Calculations on the Pb₂Hf₂Ge₁₁O₃₀ (0001) surface [P3̄1m] (against: GaN) with band alignment in DD-RSH-CAM (as a correction to r2SCAN+rVV10) (remark: about 1.6 eV more on a face of like energy) yield a conduction band discontinuity ΔEc relative to GaN calculated with DD-RSH-CAM of -4.99 eV and a minimum carrier injection barrier from GaN (DD-RSH-CAM) of -4.99 eV.